Q: What does r2SCAN give for the (110) surface plane of tetragonal MoIr₃Al₂ (space group P4/mmm) (d_slab = 8.1 Å)?
A: The D(E) averaged from about 0.2 eV below to about 0.2 eV above E_F is 0.626 states/eV per atom.

Task: estimate the r2SCAN result for the (100) surface plane of orthorhombic Ti₅Si (space group Cmmm) (d_slab = 5.9 Å).
Answer: D(E) averaged from about 0.2 eV below to about 0.2 eV above E_F 1.060 states/eV per atom

Q: What does HSE06 give for the (112̄0) surface plane of rhombohedral CoPtGe₄ (space group R3̄m) (d_slab = 8.1 Å)?
A: The D(E) averaged from about 0.2 eV below to about 0.2 eV above E_F is 0.372 states/eV per atom.

Q: What does HISS give for the (001) surface plane of tetragonal NbZnGa (space group P4/nmm) (d_slab = 13.6 Å)?
A: The D(E) averaged from about 0.2 eV below to about 0.2 eV above E_F is 0.342 states/eV per atom.

Q: What does PBEsol give for the (001) surface plane of monoclinic La₂Rh₂Zn (space group C2/c) (d_slab = 7.7 Å)?
A: The D(E) averaged from about 0.2 eV below to about 0.2 eV above E_F is 0.576 states/eV per atom.

Q: What does HSEsol give for rhombohedral YScAsTe (space group R3m)?
A: The D(E) averaged from about 0.2 eV below to about 0.2 eV above E_F is 0.449 states/eV per atom and the avg. Fermi velocity v_F is 4.293 10⁵ m/s.

Q: What does PBEsol+SOC give for orthorhombic Fe₄PdNi₅ (space group Pmmm)?
A: The D(E) averaged from about 0.2 eV below to about 0.2 eV above E_F is 0.753 states/eV per atom, the largest local magnetic moment (spin contribution) is 2.721 μB and the maximum absolute site-resolved orbital moment m_orb is 0.054 μB.

Q: What does r2SCAN give for a (110)-oriented film of PdAl (about 10 Å thick, with indium in place of the outermost aluminum) (remark: doubtful)?
A: The D(E) averaged from about 0.2 eV below to about 0.2 eV above E_F is 0.403 states/eV per atom.